Q: What does rev-vdW-DF2 give for the band of the Hf-N stretch of N bonded to two C and Hf (mixed with the rock of CH3 bonded to N; one mode per cell) at the reacting site before the step O-Hf(C5H5)(NMe2)2* → O-HfH(C5H5)(NMe2)* + MeN=CH2 (earlier: HfCp(NMe2)3 binds at O-H and loses NMe2 as HNMe2) on hydroxylated (101) face of α-cristobalite SiO<sub>2</sub> with 4.9 OH nm⁻² present as single silanols (1.6 nm² cell) (remark: such values missed their lab check in r2SCAN+rVV10)?
A: The harmonic vibrational frequency is 532 cm^-1.

Task: estimate the DFT-r2SCAN result for the O<sub>i</sub>-Al<sub>Si</sub> complex in c-silicon (charge -1, C1 but nearly Cs symmetry, local vibrational mode: the 2nd highest of 2).
Answer: harmonic frequency 611 cm^-1, harmonic wavenumber for a supercell of 64 lattice sites with single-k-point sampling 625 cm^-1, harmonic vibrational frequency with ¹⁸O substituted for ¹⁶O at the defect O atom 608 cm^-1 and harmonic frequency with one ²⁸Si atom 1.59 Å from the defect's O replaced by ³⁰Si 603 cm^-1